First-principles data

r2SCAN predicts that Na3Ca2PaS6 (C2/m) has a mean Bader charge (Na) of 0.87 e, a mean Bader charge (Ca) of 1.52 e, a mean Bader charge (Pa) of 2.37 e and a mean Bader charge (S) of -1.33 e.
r2SCAN predicts that Ca2Au3In (Imm2) has a mean Bader basin volume (Ca) of 14.6 Å³, a mean Bader basin volume (Au) of 30.4 Å³ and a mean Bader basin volume (In) of 29.7 Å³.
r2SCAN predicts that tetragonal InRh5Sc2Si2 (P4/mbm, no. 127) has a unscreened plasma energy of free electrons of 3.43 eV, a least unscreened plasma energy over polarisations of 1.56 eV, a lowest plasmon of 18.52 eV, a sunlight absorbed by an opaque piece of 45 %, a daylight through a 10 nm film of 27 % and a width of hyperbolic range of 0.00 eV.
r2SCAN predicts that orthorhombic Sc2YS4 (Cmcm, no. 63) has a nearest neighbours (Sc–S) of 2.55 Å and a nearest neighbours (Y–S) of 2.73 Å.
r²SCAN+rVV10 gives C24H30F8N2O6 (P-1) a volume of 9.1 Å³/atom.
r²SCAN+rVV10 predicts that monoclinic Sn2RaCl6 (C2/m, no. 12) has a field gradient Vzz (Ra) of 7.51 ×10²¹ V/m², a field gradient's asymmetry (Ra) of 0.26, a field gradient Vzz (Sn) of -14.6 ×10²¹ V/m² and a field gradient's asymmetry (Sn) of 0.02.
r²SCAN+rVV10 gives triclinic C16H15NO4 (P-1, no. 2) a volume of 8.8 Å³/atom.
r2SCAN gives Ni6AlSi (P4/mmm) a permittivity at 633 nm (ε1) of -9.6 and a permittivity at 633 nm (ε2) of 20.
r2SCAN gives tetragonal BeLiAsO4 (I-4, no. 82) a mean Bader basin volume (Li) of 3.3 Å³, a mean Bader basin volume (Be) of 1.3 Å³, a mean Bader basin volume (As) of 7.5 Å³ and a mean Bader basin volume (O) of 15.5 Å³.
r2SCAN gives tetragonal PdRuSrGe2 (I-4m2, no. 119) an interband ε2 (3 eV) of 12 and an interband ε2 (5 eV) of 5.3.
r2SCAN predicts that PtGaGe (F-43m) (remark: metallic, and in good metals electrons carry most of the heat) has an electronic thermal conductivity by Wiedemann Franz at 300 K of 50 W/(m K), a bulk over shear modulus of 5.55, a longitudinal sound speed of 3.95 km/s, a transverse sound speed of 1.51 km/s, a mean sound speed of 1.71 km/s, a Debye temperature of 195 K and a minimum lattice thermal conductivity of 0.57 W/(m K).
r²SCAN+rVV10 predicts that grumiplucite (HgBi2S4) has an elastic constant (C46) of -3.7 GPa.
r2SCAN gives orthorhombic ordered Ba0.5Ca0.5Al (Cmcm, no. 63) an electrons per atom (filled shells, Ba 5p) of 6.0, a band centre from the Fermi level (filled shells, Ba 5p) of -14.28 eV, an electrons per atom (filled shells, Al 3p) of 2.9 and a band centre from the Fermi level (filled shells, Al 3p) of -2.02 eV.
r²SCAN+rVV10 shifted to the HSE06 gap gives C3H8N10O4 (P-1) a refractive index at 589 nm (at 22° from a) of 1.60, a refractive index at 589 nm (at 38° from b) of 1.89 and a refractive index at 589 nm (at 32° from c) of 1.97.
HSE06 predicts that monoclinic BiGdI6 (C2, no. 5) has a theoretical least direct gap of 3.63 eV and a theoretical band gap with spin-orbit coupling of 2.91 eV.
r2SCAN predicts that tetragonal RhNi3La2Si4 (P-4m2, no. 115) has a states at the Fermi level of 0.47 per eV per atom.
r²SCAN+rVV10 gives monoclinic U2LiCs3S6 (C2/m, no. 12) a spin polarisation of current of 100 %.
r2SCAN gives orthorhombic AgYF4 (Pnma, no. 62) an energy of formation of -3.39 eV/atom.
r2SCAN gives MgPd4PtSb (P4/mmm) an interband ε2 (3 eV) of 11 and an interband ε2 (5 eV) of 5.1.
r2SCAN gives tetragonal Ga2Hf5Sb (I4/mcm, no. 140) a quadrupole coupling size (Sb) of 44.6 MHz and a highest NQR line (Sb) of 13.4 MHz.
r2SCAN predicts that monoclinic LiGaS2O8 (C2/m, no. 12) has an electron density of states mass of 0.84 m_e, an effective density of conduction states at 300 K of 1.9e+19 per cm³, a distance to the next conduction band of 2.61 eV, a hole mass of 2.2 m_e, a hole density of states mass of 2.3 m_e and an effective density of valence states at 300 K of 8.8e+19 per cm³.
r2SCAN gives orthorhombic Al3PdSc (Pnma, no. 62) a plasma frequency of 3.70 eV, a rms Fermi velocity of 4.53 ×10⁵ m/s, a resistivity times mean free path of 17.1 ×10⁻¹⁶ Ω m², a lowest plasma frequency of 2.25 eV, a highest plasma frequency of 5.18 eV and a resistivity times mean free path along best axis of 9.16 ×10⁻¹⁶ Ω m².
r2SCAN predicts that orthorhombic ZnCo3Ti4 (Pmmm, no. 47) has a theoretical band gap of 0.00 eV.
r2SCAN predicts that monoclinic PtNiLa3 (P21/m, no. 11) has a shear modulus of 14.5 GPa, a Young's modulus of 38.9 GPa, a Poisson ratio of 0.35, a density of 8.22 g/cm³, a hydrostatic bulk modulus of 38.1 GPa and a universal anisotropy index of 1.3.
r2SCAN predicts that cubic Cr4AuS8 (F-43m, no. 216) has a states at the Fermi level per eV per atom of its element (Au 5d) of 0.56, a states at the Fermi level per eV per atom of its element (Cr 3d) of 0.44 and a states at the Fermi level per eV per atom of its element (S 3p) of 0.40.
r2SCAN gives tetragonal AuMg3Sc4 (P4/mmm, no. 123) an electrons per atom (filled shells, Sc 3d) of 2.0, a band centre from the Fermi level (filled shells, Sc 3d) of -1.16 eV, an electrons per atom (filled shells, Au 5d) of 9.6 and a band centre from the Fermi level (filled shells, Au 5d) of -5.22 eV.
r²SCAN+rVV10 predicts that monoclinic C12H11N3 (P21, no. 4) has a bulk over shear modulus of 2.61, a longitudinal sound speed of 3.79 km/s, a transverse sound speed of 1.91 km/s, a mean sound speed of 2.14 km/s, a Debye temperature of 303 K and a minimum lattice thermal conductivity of 0.96 W/(m K).
r2SCAN predicts that BaSrAu2 (P4/mmm) (remark: metallic, and in good metals electrons carry most of the heat) has an electronic thermal conductivity by Wiedemann Franz at 300 K of 33 W/(m K), a bulk over shear modulus of 2.36, a longitudinal sound speed of 2.69 km/s, a transverse sound speed of 1.40 km/s, a mean sound speed of 1.56 km/s, a Debye temperature of 150 K and a minimum lattice thermal conductivity of 0.32 W/(m K).
r²SCAN+rVV10 gives Ba2SrPd (Immm) a shear modulus of 8.9 GPa, a Young's modulus of 22.0 GPa, a Poisson ratio of 0.24, a density of 4.10 g/cm³, a hydrostatic bulk modulus of 13.4 GPa and a universal anisotropy index of 0.45.
r2SCAN gives recoil-free γ-ray resonance absorption by tin-119 in thoreaulite (Ta2SnO6) an isomer shift against CaSnO3 or SnO2 (Sn) of 3.43 mm/s, a quadrupole splitting (Sn) of 1.73 mm/s, a field gradient Vzz (Sn) of -20.6 ×10²¹ V/m² and a field gradient's asymmetry (Sn) of 0.25.
HSE06 predicts that monoclinic UNd2Rb2S6 (C2/m, no. 12) (remark: 4f levels left out) has a theoretical band gap of 2.66 eV.
r²SCAN+rVV10 shifted to the HSE06 gap gives monoclinic ThLi2Rb2Te4 (C2/m, no. 12) a refractive index at long wavelengths of 2.40, an electronic permittivity of 5.74, a refractive index at 589 nm of 2.69, a birefringence at long wavelengths of 0.104, a birefringence at 589 nm of 0.137 and an onset of direct absorption at 1 per μm of 2.29 eV.